DFT results

Calculations on La3Ni2Ga4 (C2/m) with r²SCAN yield an average Bader charge of La of 1.33 e, an average Bader charge of Ni of -0.67 e and an average Bader charge of Ga of -0.66 e.